Calculated properties

Calculations on the Mn_Ga–Ca_Ga pair in wurtzite GaN (spin magnetic moments of 4 and 5 μB in charge states -1 and -2, respectively) with DD-r2SCAN (remark: the pair isn't bound at some charges; such barriers missed their lab check, and real ones can be far lower) yield a classical barrier for electron capture at charge state -1 (configuration-coordinate diagram) of 0.04 eV, a Marcus barrier for conduction-band electron capture by the -1 charge state of 0.05 eV and a Marcus hole-capture barrier, q = -2 of 1.19 eV.
With r2SCAN on HSE06 geometries, we obtain for the Ta_Si defect in 4H-SiC (4H polytype, charge 0, spin 1/2, on the quasi-cubic site of Si, about C1 symmetry, nucleus: Si with 4 C at 1.86 to 1.91 Å, 3.04 Å from the atom with the most spin) (remark: not fully relaxed; the isotropic part lacks core polarization) a ²⁹Si isotropic hyperfine coupling constant of -76.8 MHz and a silicon-29 dipolar hyperfine coupling constant (A∥ − A_iso)/2 of -1.88 MHz.
Calculations on an unsupported Ø 1.6 nm nanowire with [100] axial orientation, made of TiN (Fm-3m, No. 225) (90 atoms per unit cell, composition Ti₄₅N₄₅, T = 300 K, transport along the wire axis) with RPBE on rescaled r2SCAN geometries (remark: not checked against measurements) yield a conductance in the ballistic limit (Fermi energy shifted by -0.2 eV) of 21.3 G₀, a conductance in the ballistic limit (Fermi energy shifted by -0.1 eV) of 24.2 G₀, a conductance in the ballistic limit (Fermi energy shifted by +0.1 eV) of 27.5 G₀ and a conductance in the ballistic limit (Fermi energy shifted by +0.2 eV) of 26.8 G₀.
Calculations on α-quartz SiO2(10-10) with 7.6 vicinal silanols per nm², after adsorbing 0.8 HCl per nm² (lateral cell area of 1.31 nm²) with r2SCAN+rVV10 yield a q_H from Bader charge analysis, averaged over added H with 1 Cl in the first coordination shell of 0.43 e and a d(H-Cl), mean for added H bonded to 1 Cl of 1.335 Å.
With r2SCAN+rVV10, we obtain for the band of the up-and-down vibration of H bonded to three Ru (one mode per cell) at the reacting site before the step Et* + H* → C2H6 (earlier: C2H6 dissociates at a bond to H) on clean Ru(0001) (lateral cell size 1.0 nm²) (remark: not checked against measurements) a per-cell infrared absorption intensity for light polarized normal to the surface of 0.1 km/mol.
With r2SCAN+rVV10, we obtain for an unsupported (101) nanosheet comprising 6 cationic layers of t-ZrO₂ (P42/nmc) (indexed on a 3.6 × 3.6 × 5.2 Å cell, with 2 H2O taken up on each face, doped with 1 Ge for Zr per 45 Å² cell, dopants in the middle layers) (remark: not checked against measurements; sensitive to the arrangement of H; the k-mesh can miss a band edge) a VBM depth below the mean vacuum level of the two faces of 6.88 eV, an electron affinity E_vac − E_C (avg. of both sides) of 2.21 eV and a calculated band gap E_g (counting any surface states) of 4.68 eV.
With r2SCAN meta-GGA, we obtain for the v_Ga–Hf_In pair in InGaZnO₄ (P2/m, No. 10) (ordered-cation cell, In site, coordination number 6 (O), d_avg = 2.19 Å, M = 1 μB (q = -1), M = 0 μB (q = -2)) (remark: such values missed their lab check) a photoluminescence linewidth at 0 K for recombination of a conduction-band electron with the defect in charge state -1 of 0.36 eV.
With LC-ωPBE-D3(BJ)/SMD//B3LYP-D4, we obtain for the Si–N bond-breaking reaction of the SiCN model cluster Si(CH₃)(NH₂)₂-NHSiH₃ with HF and HCl in water (associative reaction path, 1 M etchant as a preformed complex, 3 added explicit waters) (remark: this method missed its lab check; no saddle was found, so a constrained structure stands in for it) a G_rel of the 4th TS (Si–N bond-breaking step, 25 °C, separated reactants as reference) of -69.7 kJ/mol.
With BEEF-vdW on rescaled rev-vdW-DF2 geometries, we obtain for zirconium substituted for one silicon atom 2.6 Å beneath the silicon-terminated (011) surface of RhSi with the MnP-type structure (lattice parameters b < a < c) (remark: the same calculation in rev-vdW-DF2 missed its lab check on pure metals) a substitution energy of Zr for Si relative to bulk Zr and bulk Si of 0.40 eV.
With r2SCAN+rVV10//rev-vdW-DF2, we obtain for the reaction Si3H8* → SiH3SiH2* + SiH3* on Si-terminated tetragonal MoSi2(112) precovered with 2.4 (CH3)3CN per nm² (1.65 nm² cell) (remark: the same calculation in rev-vdW-DF2 missed its lab check on clean surfaces' barriers; the barrier may be too high, as the path starts above the reactants' lowest state; the layer rearranges into a higher form than its reference, and a lower one may exist; only an estimate, as no saddle converged) an activation barrier relative to the adsorbed reactant of 1.46 eV, an E_a,rev (from separately adsorbed products) of 2.25 eV and a transition-state level on the energy profile, with the gas-phase reactant as zero of 1.07 eV.
With r2SCAN+rVV10, we obtain for the band of the symmetric N-H stretch of weakly hydrogen-bonded NH2 bonded to Si (one mode per cell) at the reacting site before the step N-H* + B2H6 → N-B2H5* + H2 on β-Si₃N₄(0001) functionalized with NH₂ at 6.0/nm² and NH at 6.0/nm² (lateral cell size 1.5 nm²) a mean internuclear distance r of the bonds taking part in the stretch of 1.011 Å, an interatomic force constant along the bond axis, from the Cartesian Hessian of 41.9 eV/Å² and a H-bond contact distance between H and N of 2.24 Å.
Calculations on one Ca atom on free-standing monolayer 1H-MoS2 with O in place of both S atoms of one column with rev-vdW-DF2 on r2SCAN+rVV10 geometries (remark: the same calculation in r2SCAN+rVV10 missed its lab check; may not be converged) yield an E_bind at the most favourable binding site, free-atom reference, positive when bound of 1.98 eV, a saddle-point energy for passing through, measured from the free-atom limit of 3.48 eV, an energy of the lowest-energy site referenced to the adatom on the pristine sheet of -0.63 eV and a transition-state energy of through-layer migration, adatom on the pristine layer as reference of 4.83 eV.
With HSE06 ΔSCF on r2SCAN+rVV10 geometries, we obtain for a Cl atom (bonded to Nb; Cl-Nb 2.32 Å; one of 2 alike) of intact adsorbed NbCl5 on hydroxylated monoclinic HfO2(-111), with 2.3 terminal OH and 2.3 bridging OH per nm² (coverage 0.76 per nm²) (remark: its lab check passed, but had no case like this; a bond of the surface opens) a Cl 2p3/2 core-level binding energy (CLBE, from the surface's pre-adsorption vacuum level, aligned to one measured peak) of 204.07 eV.
Calculations on the gas-phase dissociation Co(CO)(NO)(py)⁺ → Co(NO)(py)⁺ (rearranged) + CO (py: pyridine) with ωB97M-V//ωB97X-D3(BJ) (remark: not checked against measurements; spin-contaminated; a ground state's spin is unsure) yield a fragmentation energy at 0 K of 0.71 eV.
With DFT (PBEsol), we obtain for polar orthorhombic (Pca21) HfO₂ with Ce on 12.5% of the cation sites (Hf₂₈Ce₄O₆₄ SQS supercell, one configuration, matched to the polar phase's (111) plane at +2% biaxial strain, own lowest-energy orientation) (remark: not checked against measurements) a calculated band gap E_g (counting any defect levels) of 1.94 eV.
With RPBE//rev-vdW-DF2, we obtain for the reaction Hf(CH3)2Cp2* + H* → Hf(CH3)2(Cp)* + CpH* on Hf/N-terminated HfN(100) (remark: an adsorbed state has a lower form, perhaps behind a barrier; the saddle is only one stage's, and another may be higher; a lower minimum lies just before the saddle; DFT didn't follow the whole path) an energy barrier measured from the isolated adsorbed reactants of 2.69 eV.
With HSE06-D3(BJ)//r2SCAN+rVV10, we obtain for the reaction H(g) + SiH3* → SiH2* + H2(g) (abstraction by a radical) at a surface C atom on otherwise H-covered diamond(001)-2×1 (a neighbouring C bears H, 1.01 nm² cell) (remark: r2SCAN+rVV10 missed its lab check on barriers; no saddle was found) an E_a,overall incl. desorption (largest energy increase from any state to a later one) of 0.07 eV.
Calculations on an O atom (neighbours Ga at 1.83 Å (which has 4 O), Ga at 1.86 Å (4 O), Zn at 1.89 Å (4 O)) in a-GaZnO (Ga:Zn = 2:1) (pristine, quenched model 5) with HSE06 ΔSCF on r2SCAN geometries (remark: not checked against measurements; a learned potential made the glass) yield an O 1s core-level binding energy shift relative to the O average in the defect-free film of 0.14 eV.
Calculations on F trapped at a vacancy of Si in VSi2 (P6222) (F next to 2 V and 4 Si) with PBEsol on rescaled r2SCAN geometries (remark: not checked against measurements) yield a binding energy of interstitial fluorine to the vacancy excluding ZPE (positive for attraction) of 3.11 eV and a zero-point-corrected vacancy binding energy E_bind of interstitial F (ZPE from r2SCAN, positive when binding is favorable) of 3.14 eV.
With r2SCAN-D4//ωB97X-D3(BJ), we obtain for the gas-phase dissociation IrCp(vtms)(CO) → IrCp(CO) + SiMe3(vinyl) (vtms: vinyltrimethylsilane) (remark: not checked against measurements; a ground state's spin is unsure) a bond strength (BDE, 0 K) of 2.69 eV.
With rev-vdW-DF2//r2SCAN+rVV10, we obtain for the reaction O(g) → O(surface) on initially clean Nb(110) after adsorption of 9.8 O atoms per nm² (lateral cell area of 0.92 nm²) (remark: r2SCAN+rVV10 missed its lab check) a coverage-averaged reaction energy, 0 → this coverage of -7.82 eV.
Calculations on a Ga atom (bonded to 4 O; 2.89 Å from the defect) at interstitial H (charge +1; as a hydroxyl; nearest metals Zn at 2.4 Å, Zn at 2.4 Å, Zn at 2.5 Å, Zn at 2.7 Å and In at 2.7 Å) in amorphous In-Ga-Zn oxide (In:Ga:Zn = 1:1:4) with HSE06 on r2SCAN geometries (remark: such values missed their lab check; a learned potential made the glass) yield a nuclear quadrupole coupling constant C_Q of ⁷¹Ga of 13.1 MHz.
With HSE06 on r2SCAN+rVV10 geometries, we obtain for a vacuum-separated ZrO₂ (010) slab containing 6 cation planes and constructed from the non-centrosymmetric orthorhombic structure (space group Pca2_1) (P ∥ c, 2 HCl(ads) per face, 27 Å² cell) (remark: not checked against measurements; the bare film is only metastable) an average adsorption energy E_ads per HCl molecule, referenced to the clean slab (negative if favourable) of -1.622 eV.
Calculations on the gas-phase reaction Rh(iPr-amd)(CO)2 + NH3 → Rh(NH2)(CO)2 + HiPr-amd (iPr-amd: N,N'-diisopropylacetamidinato) with transition-state theory on ωB97M(2)//PBE0-D3(BJ) (remark: not checked against measurements; the saddle lies below the separated products; the barrier from the reactants' complex may be much higher) yield a log10 k_eff (s⁻¹) per molecule at 100 Pa co-reactant pressure and 400 °C of -2.3.